Calculated properties

Sb at the Σ13 (320)[001] symmetric tilt grain boundary in fcc Cu (one solute atom per 0.69 nm²) was studied in RPBE (remark: the same calculation in r2SCAN missed its lab check), where its lowest segregation energy, referenced to a substitutional site in bulk Cu (negative values favour segregation) equals -0.81 eV.